Computed values

Task: estimate the PBE+D3(BJ) result for a sheet of Mo4S3Te5 (space group Pm) (1 layer).
Answer: mean distance to the nearest neighbour 2.564 Å, height between the outermost atoms 10.46 Å, lattice constant a 3.331 Å and lattice constant b 6.057 Å

Task: estimate the DFT-PBEsol result for a (100) film of HfO2 (about 8 Å thick, with S for the outermost O).
Answer: mean distance to the nearest neighbour 2.107 Å, height between the outermost atoms 8.276 Å and distance from a replaced site to the nearest atom of the rest of the film 2.399 Å

Task: estimate the PBE+D3(BJ) result for a nanosheet of MoS<sub>4</sub>Zr (space group No. 59) (1 layer).
Answer: mean distance to the nearest neighbour 2.450 Å, height between the outermost atoms 3.206 Å, lattice constant a 3.314 Å and lattice constant b 5.857 Å

Q: What does DFT-PBEsol give for the rock-salt MgO(001) surface (8.4 Å film)?
A: The mean distance to the nearest neighbour is 2.097 Å, the distance between the film's outermost nuclei is 6.371 Å and the shortest distance between two atoms is 2.088 Å.